ordered CoGe0.25Si0.75 [R3, rhombohedral], In incorporated on the Ge sublattice (In_Ge), 1 in 4 / DFT-PBE (remark: doubtful) / total magnetic moment per cell: 0.106 μB / largest atomic spin magnetic moment: 0.008 μB
(100) Co1 Ni1 Si2 surface [Pmn21, orthorhombic], 4.8 Å film / DFT-PBE / vacuum work function: 4.8 eV
(010) Ni1 Pt1 Si2 surface [Pmn21, orthorhombic], 16.2 Å film / PW91 (remark: doubtful: it includes the strain energy of another functional's geometry) / surface energy: 1.7 J m⁻²
(11-20) Al1 As3 Ga2 surface [P3m1, trigonal], 10.2 Å film / HSE06@PBE / IP: 5.5 eV